Simulation summary

orthorhombic GaAlPN (I2₁2₁2₁) by optB88-vdW (remark: doubtful: it includes the strain energy of another functional's geometry) => E_mix (ref. GaAlP₂ and GaAlN₂, both P-4m2) 148.1 meV atom⁻¹